HSE06 on r²SCAN geometries run on trigonal SiO2 in P3_121, trigonal, α-quartz structure, in compression along [0001], other stresses relaxed (remark: past the first instability in r2SCAN; on a coarse k-mesh that may miss the band edges) finished: band gap at the r2SCAN maximum stress = 7.02 eV
DFT (r2SCAN) run on crystalline InGaZnO4 (R3m) containing 4.9×10²⁰ cm⁻³ of substitutional Zr on 4% of the Ga positions, crystal with Ga and Zn in separate layers, periodic array of neutral dopants, at the undoped r2SCAN lattice, no spin-orbit coupling (remark: the same calculation in HSE06 missed its lab check) finished: calculated carrier-induced bandgap shift at matched electron density (undoped host, uniform neutralising background) = -0.001 eV, upward shift of the absorption onset energy (pristine host, same electron density, uniform neutralising background) = 0.795 eV, electron effective mass from the plasma frequency (undoped host in jellium, same n) = 0.354 m₀, unscreened free-carrier plasma energy of the undoped crystal with as many electrons and a uniform neutralising background = 1.38 eV
PBEsol ΔSCF on r²SCAN+rVV10 geometries run on hydroxylated α-Al2O3(0001), with 15.3 bridging OH per nm², In atom (bonded to 3 C, and to O of the surface) of intact adsorbed InEt3, coverage 0.73 per nm² (remark: not checked against measurements) finished: core-level In 3d5/2 binding-energy shift (relative to In bonded to 3 C in gaseous InEt3) = -1.96 eV
RPBE//rev-vdW-DF2 run on Al(dmap) adsorbed on Cu(111), dmap: 1-dimethylamino-2-propoxide (remark: the same calculation in rev-vdW-DF2 missed its lab check) finished: energy of formation from Al(s), CH4(g), H2O(g), NH3(g) and H2(g) = 4.26 eV
r²SCAN+rVV10 run on noncentrosymmetric orthorhombic Pca2₁ polymorph of HfO2, clamped to the polar phase's (001) plane at +3% biaxial strain, in its own lowest orientation (remark: not checked against measurements) finished: pseudocubic lattice parameter, shortest axis = 4.929 Å, intermediate edge length of the pseudocubic cell = 5.169 Å, longest pseudocubic axis = 5.388 Å
optB88-vdW//rev-vdW-DF2 run on CHCHCHCCCHO(ads) on Rh(211) (remark: the same calculation in rev-vdW-DF2 missed its lab check) finished: formation energy (gas-phase references: CH4, H2O, H2) = 6.03 eV
r²SCAN on HSE06 geometries run on rutile (TiO2), missing Ti atom (v_Ti), charge -3, spin 1/2, about C1 symmetry, nucleus: O with 3 Ti at 1.93 to 2.01 Å, 2.66 Å from the atom with the most spin (remark: this charge is never the stable one) finished: net spin within the atom's Voronoi cell = 0.026 electrons
RPBE run on Ir in Fm-3m, in tension along [110], other stresses relaxed (remark: past the first instability in r2SCAN) finished: tensile stress (true) at 8.8% extension = 26.5 GPa, tensile stress (true) at 10% extension = 26.9 GPa, tensile stress (true) at 11.2% extension = 26.6 GPa, tensile stress (true) at 12.5% extension = 25.3 GPa
r²SCAN+rVV10 run on SiH4 adsorbed on W(110), with half a layer of O in threefold hollows (2×1), coverage 0.88 per nm², intact (remark: not checked against measurements; at best metastable, as a reacted form is lower in r2SCAN+rVV10) finished: adsorption energy E_ads (negative = exothermic) = -0.40 eV
DFT (r2SCAN) run on monoclinic (P21/c) Hf0.5Zr0.5O2 with C on 12.5% of the cation sites, stress-free, one quasi-random Hf14Zr14C4O64 cell (remark: not checked against measurements) finished: ΔE vs. Pca2_1 = -44.3 meV per formula unit
r²SCAN+rVV10 run on RuCp2 adsorbed on TiN(111), with a full layer of O in the places of the next N, coverage 1.08 per nm², intact (remark: an idealized termination; a bond of the surface opens) finished: Q_Bader(adsorbate), net = 0.24 e, adsorbate-induced work-function shift, Δφ = -3.33 eV
optB88-vdW//rev-vdW-DF2 run on reaction SiCl* → Cl* + Si* on Si-terminated TiSi(210) (axes b < c < a) (remark: the same calculation in rev-vdW-DF2 missed its lab check) finished: forward activation barrier from the adsorbed reactant = 0.14 eV
transition-state theory on PBE0-D3(BJ) run on the gas-phase reaction PH2(tBu) + HF → PH2F + isobutane (remark: not checked against measurements; the barrier from the reactants' complex may be much higher) finished: log10 of the effective first-order rate constant in s⁻¹ for 100 Pa of coreactant at 200 °C = -24.8, log10 of the effective first-order rate constant in s⁻¹ for 100 Pa of coreactant at 300 °C = -20.0, log10 of the effective first-order rate constant in s⁻¹ for 100 Pa of coreactant at 400 °C = -16.5
r²SCAN with HSE06 band edges run on FeSi-type RuSi in P213, interstitial Cu, with the pure elements as reservoirs (remark: an unsure finite-size correction; a lower state may be missing; not checked against measurements) finished: defect formation energy E^f for a mid-gap Fermi level = 3.49 eV, thermodynamically stable charge state at E_F = E_VBM + E_g/2 = 1 e
r²SCAN ΔSCF run on 2H-AlN, complex of a missing N atom and substitutional Ge on the Al site (v_N–Ge_Al), charge 0, atom: N with 3 Al at 1.88 to 1.89 Å and 1 Ge at 1.97 Å, 2.0 Å from the defect (remark: such values missed their lab check) finished: N 1s binding energy shift with respect to the pristine bulk = -0.13 eV, initial-state contribution to the N 1s core-level shift relative to the perfect crystal = 0.28 eV, screening contribution to the N 1s binding-energy shift with respect to the pristine crystal = -0.41 eV
optB88-vdW//rev-vdW-DF2 run on reaction AlH3(N(CH3)3)(g) + MoO2Br2(g) → Mo(s) + 1/2 AlBr3(g) + 1/2 AlBr(g) + HCN(g) + 2 CO(g) + 11/2 H2(g) (remark: this method missed its lab check, putting depositions too far uphill) finished: ΔE_elec of reaction = 5.41 eV, Δ_rG at 200 °C, p_i = 1 bar for every gas = -0.44 eV, Δ_rG at 300 °C, p_i = 1 bar for every gas = -1.44 eV, Δ_rG at 400 °C, p_i = 1 bar for every gas = -2.45 eV
hybrid DFT (HSE06) run on diamond cubic Si in Fd-3m, cubic, W on a lattice site (W_Si), charge 0, spin 1, about Td symmetry, nucleus: Si with 4 Si at 2.36 Å, 4.53 Å from the atom with the most spin, mean of 12 alike (remark: the isotropic part lacks core polarization) finished: isotropic part of the ²⁹Si hyperfine tensor = 0.94 MHz, b(²⁹Si) (A∥ = a + 2b) = -0.16 MHz
PBEsol ΔSCF on r²SCAN geometries run on amorphous HfO2 capacitor with TiN(001) electrodes, Hf atom (bonded to 6 O at 1.99 to 2.33 Å and 1 N at 2.42 Å; 2.6 Å into the amorphous HfO2 from the electrode's outer plane) in a stack (remark: atoms' shifts narrowly missed their lab check; one small model of the interface; the stack has a lower, rebuilt form; a final state screened by an electron from the metal, up to 1 eV under the poorly screened one; the oxide's binding energies are probably too high) finished: Hf 4f binding-energy shift from gaseous HfF4 (Fermi-level reference for the solid, vacuum-level reference for the gas) = -8.05 eV
PBE0-D3(BJ) run on gaseous Ge(dmp)2, dmp: 3-dimethylaminopropyl finished: d(Ge-C), centre to ligand = 2.045 Å, minimum Ge-N distance from the central atom to a ligand = 2.430 Å, longest Ge-N bond length, centre to ligand = 2.488 Å, q(Ge) of the central atom, IAO = 0.25 e, q(Ge) of the central atom from Bader analysis = 0.81 e
rev-vdW-DF2 run on cyclo[C(CH2CH3)CH2CH2CH2CH] adsorbate on the Si-terminated IrSi(011) facet (axes b < a < c) (remark: this method missed its lab check) finished: E_ads (negative if bound) = -1.24 eV, formation energy with CH4(g) and H2(g) as reference states = 4.64 eV
r²SCAN-D4//ωB97X-D3(BJ) run on electron-induced loss of a singly charged fluorine cation from gas-phase RuHF3 leaving neutral RuHF2 and 2 free electrons (remark: not checked against measurements; a ground state's spin is unsure) finished: thermochemical threshold E_th(0 K) = 20.82 eV
r²SCAN+rVV10//rev-vdW-DF2 run on reaction Ta(CH3NCH2)(N(CH3)2)4* → Ta(N(CH3)2)4* + CH3NCH2* on Al-terminated Al3Ta(110) (remark: the same calculation in rev-vdW-DF2 missed its lab check) finished: forward activation barrier from the adsorbed reactant = 1.06 eV
transition-state theory on r²SCAN+rVV10 run on clean (0001) facet of Ru, reaction HfCl4 → HfCl3* + Cl* at a full inhibitor layer of pivalic acid (bound by tBuCOOH → C5H9O2* + ½ H2; 3.8 per nm²), 1.57 nm² cell, gas at 10 Pa (remark: not checked against measurements; from a constrained structure, not a true saddle; the top may be a constrained point on the way into the layer; with estimated vibrations) finished: Arrhenius activation energy of the reaction from the adsorbed state at 250 °C = 0.28 eV, log10(A / s⁻¹) for the reaction from the adsorbed state at 250 °C = 12.1, log10 of the forward rate constant from the adsorbed state (s⁻¹) at 250 °C = 9.4, decadic logarithm of the reverse reaction rate constant, k in s⁻¹, at 250 °C = -2.1, log10 of the reactive sticking coefficient at 250 °C = -2.6
r²SCAN+rVV10 run on borosilicate glass with four B to 15 Si (modelled as Si30B8O72), reaction B-O + NH3 → B-NH2 + H-O of one molecule with one B-O bond, at one 1.36 Å bond picked as typical, with the attacked B bonded to 3 O, and the leaving O to 1 B and 1 Si at an angle of 143° to the bond, with the molecule beside it, before it reacts (remark: the glass is a bond-switching model) finished: B(attacked)–O(leaving) distance = 1.43 Å, B–N_mol distance at the attacked B = 1.65 Å, internuclear distance r from the transferred H to the N of the attacking molecule = 1.02 Å, O(leaving)–H(transferred) distance = 2.56 Å